At the DFT-r2SCAN level, ZrVGe (space group P4/nmm) shows a shear modulus of 85 GPa and a Young's modulus of 216 GPa.
At the DFT-PBE level, GdMgAgZn (space group F4̄3m, #216) shows a shear modulus of 24 GPa and a Young's modulus of 65 GPa.
At the DFT-PBE level, TiNb₃S₆ (space group P6₃22, #182) shows a shear modulus of 66 GPa and a Young's modulus of 160 GPa.
According to DFT-PBE, BaCu₂O₂ (space group I4₁/amd, #141) has a shear modulus of 21 GPa and a Young's modulus of 56 GPa.
According to DFT-r2SCAN, PaBO₄ (space group I4₁/amd, #141) has a shear modulus of 83 GPa and a Young's modulus of 221 GPa.
At the DFT-r2SCAN level, WIrP (space group P6̄2m, #189) (no spin) shows a shear modulus of 134 GPa and a Young's modulus of 347 GPa.
At the r2SCAN+rVV10 level, Cs2Ag3InSe4 (space group P42/nnm) shows a shear modulus of 14 GPa and a Young's modulus of 35 GPa.
At the DFT-r2SCAN level, Ca₂YFe₂N₅ (space group Immm, #71) shows a shear modulus of 77 GPa and a Young's modulus of 196 GPa.
According to DFT-r2SCAN, CaO2 (space group Cmce) has a shear modulus of 47 GPa and a Young's modulus of 122 GPa.
According to r2SCAN+rVV10, Rb₂V₂O₃S₂ (space group C2/m, #12) has a shear modulus of 28 GPa and a Young's modulus of 72 GPa.
According to r2SCAN+rVV10, NaPd₂AlO₆ (space group R3, #146) has a shear modulus of 73 GPa and a Young's modulus of 192 GPa.
At the r2SCAN+rVV10 level, K₂Zn₃(SeO₃)₄ (space group C2/c, #15) shows a shear modulus of 13 GPa and a Young's modulus of 36 GPa.
According to r2SCAN+rVV10, CsScTi₂O₆ (space group C2/m, #12) has a shear modulus of 35 GPa and a Young's modulus of 91 GPa.
According to DFT-r2SCAN, ScAlC (space group P4/nmm, #129) has a shear modulus of 90 GPa and a Young's modulus of 218 GPa.
At the r2SCAN+rVV10 level, Na2W4O13 (space group P-1) shows a shear modulus of 32 GPa and a Young's modulus of 83 GPa.
According to DFT-PBE, Hf4NiCu (space group I422) has a shear modulus of 20 GPa and a Young's modulus of 56 GPa.